rhombohedral In₂NP [R3m, no. 160], (112̄0) facet, thickness t = 5.7 Å | DFT (PBEsol) | surface energy: 0.72 J/m²
trigonal Al₂NP [P3m1, no. 156], (112̄0) facet, thickness t = 3.5 Å | PBEsol+D3 (remark: doubtful: it includes the strain energy of another functional's geometry) | surface energy: 0.74 J/m²
orthorhombic RuSc₃C₄ [Immm, no. 71], (100) facet, thickness t = 8.2 Å | r2SCAN+D3(BJ)-ATM (remark: doubtful: it includes the strain energy of another functional's geometry) | surface energy: 2.50 J/m²
anatase hafnia, (110) facet, thickness t = 4.2 Å | DFT (PBE) | surface energy: 1.85 J/m²
wurtzite aluminum arsenide, (112̄0) facet, thickness t = 4.0 Å | r2SCAN+D3(BJ) (remark: doubtful: it includes the strain energy of another functional's geometry) | surface energy: 0.79 J/m²
HfTaN2 [P-6m2], (11-20) surface, 9.0 Å film | DFT (PBE) (remark: doubtful: it includes the strain energy of another functional's geometry) | surface energy: 2.40 J/m²
orthorhombic B₃Sb₂As [Imm2, no. 44], (100) facet, thickness t = 5.4 Å | DFT-LDA (remark: doubtful: it includes the strain energy of another functional's geometry) | surface energy: 1.54 J/m²
orthorhombic GeSi₂C₂Sn [Imm2, no. 44], (100) facet, thickness t = 7.8 Å | SevenNet-l3i5 (machine-learned potential) | surface energy: 1.27 J/m²
orthorhombic NiPdGeSi [Pmm2, no. 25], (110) facet, thickness t = 7.0 Å | MACE-MPA-0 (machine-learned potential) | surface energy: 0.74 J/m²
cubic CdAg₂Li [Fm3̄m, no. 225], (110) facet, thickness t = 7.0 Å | revPBE+D3(BJ) (remark: doubtful: it includes the strain energy of another functional's geometry) | surface energy: 1.33 J/m²
covellite CuS [P63/mmc], (0001) surface, 22.0 Å film | PET-OMat-S (machine-learned potential) | surface energy: 0.59 J/m²
Zr2Au [I4/mmm], (100) surface, 6.6 Å film | WC (remark: doubtful: it includes the strain energy of another functional's geometry) | surface energy: 1.86 J/m²
cubic MnCo₃ [Pm3̄m, no. 221], (111) facet, thickness t = 3.9 Å | RPBE (remark: doubtful: it includes the strain energy of another functional's geometry) | surface energy: 2.12 J/m²
ZnSiN2 [R3m], (11-20) surface, 6.1 Å film | PET-OMAD-S (machine-learned potential) | surface energy: 1.23 J/m²
L12 CdPt₃, (111) facet, thickness t = 11.5 Å | PET-OMat-S (machine-learned potential) | surface energy: 1.13 J/m²
rhombohedral AlZnScO₄ [R3m, no. 160], (112̄0) facet, thickness t = 4.9 Å | rigid-ion Morse (force field) | surface energy: 1.00 J/m²
Ga3PSb2 [I-4m2], (100) surface, 6.3 Å film | PET-OMAD-S+D3(BJ) (machine-learned potential) | surface energy: 0.87 J/m²
monoclinic zinc tantalate [C2, no. 5], (001) facet, thickness t = 17.5 Å | PET-OMAD-S+D3(BJ) (machine-learned potential) | surface energy: 1.69 J/m²
PtPb4 [Ccce], (001) surface, 13.3 Å film | DFT (PBE) (remark: doubtful: it includes the strain energy of another functional's geometry) | surface energy: 0.48 J/m²
tetragonal HfSiS [P4/nmm, no. 129], (100) facet, thickness t = 5.3 Å | WC (remark: doubtful: it includes the strain energy of another functional's geometry) | surface energy: 2.01 J/m²
Ga2NP [R3m], (11-20) surface, 3.5 Å film | DFT-LDA (remark: doubtful: it includes the strain energy of another functional's geometry) | surface energy: 0.56 J/m²
cubic PtMnSb [F4̄3m, no. 216], (110) facet, thickness t = 11.0 Å | DFT (PBEsol) (remark: doubtful: it includes the strain energy of another functional's geometry) | surface energy: 1.36 J/m²
rhombohedral VSiC₂ [R3m, no. 160], (112̄0) facet, thickness t = 4.6 Å | PET-OMAD-S (machine-learned potential) | surface energy: 2.28 J/m²
Pb3Sn2Se2Te3 [Imm2], (010) surface, 9.4 Å film | DFT-LDA (remark: doubtful: it includes the strain energy of another functional's geometry) | surface energy: 0.36 J/m²